{"formula": "cubic GeTe", "sg": "Fm-3m", "xc": "PBEsol", "density [g/cm³]": 6.449, "mean distance to the nearest neighbour [Å]": 2.954, "lattice constant a [Å]": 5.908, "mean distance from the Te site to its 6 nearest neighbours [Å]": 2.954, "experiment": "density = 6.16 g/cm³ (cubic, 298 K), a = 6.01 Å (β, rock-salt, high-temperature phase, stable above 630-700 K)"}
{"formula": "Al1 As1 Ga5 P5", "sg": "Cm", "case": "at 1 gigapascals", "xc": "GFN1-xTB (tight binding)", "volume [Å³ per atom]": 23}